Simulation summary

Q: What does PBEsol give for hexagonal cobalt metal (P6₃/mmc) (in shear on (11-22) along [11-2-3], other stresses relaxed)?
A: The strain normal to the shear plane at 1.4% shear strain is 0.0 %, the strain normal to the shear plane at 3.5% shear strain is 0.2 %, the strain normal to the shear plane at 7% shear strain is 0.8 %, the strain normal to the shear plane at 8.8% shear strain is 1.4 %, the strain normal to the shear plane at 10.5% shear strain is 2.2 % and the strain normal to the shear plane at 11.2% shear strain is 2.6 %.